Computed values

| Crystal | Symmetry | Theory | θD from the mean sound velocity [K] |
|---|---|---|---|
| monoclinic ZnGe2O5 | C2/c | DFT-PBEsol | 510.5 |
| rhombohedral AlNiPSe | R3m | DFT-PBEsol | 252.0 |
| tetragonal ScNa2BO4 | I-4 | DFT-PBEsol | 499.4 |
| Ba2AgAuO4 | C2/m | MACE-MPA-0 (machine-learned potential) | 234.7 |
| triclinic GaSnRbF6 | P1 | DFT-PBEsol | 210.5 |
| rhombohedral magnesium germanium nitride (MgGeN2) | R-3m | DFT-PBEsol | 818.9 |
| orthorhombic MgLi2Cl4 | Cmmm | PET-OMat-S (machine-learned potential) | 309.0 |
| wolframite-type MgMoO4 | P2/c | DFT-PBEsol | 433.5 |